DFT results

Task: estimate the r²SCAN-D4//ωB97X-D3(BJ) result for the gas-phase reaction Hf(CH3O)3Cp + SiF(OH)(OSiH3)2 → Hf(OSiF(OSiH3)2)(CH3O)2Cp + CH3OH (second reactant: a molecular model of a silanol beside a fluoride; surface modeled: silica) (remark: not checked against measurements).
Answer: ΔHr(T = 298 K) -34.9 kJ/mol